crystal, theory, remark, "E_ads at the step foot (vs. free atom, negative = bound) [eV]"
"single Ir adatom at an Zn-substituted B-type step of Ir(111), with every second edge atom replaced by Zn", r2SCAN+rVV10, "this method missed its lab check on metal adatoms; the adatom is metastable, as it's lower once it enters or rearranges the surface; the program warned about an electronic state; the added element's arrangement is assumed", -6.418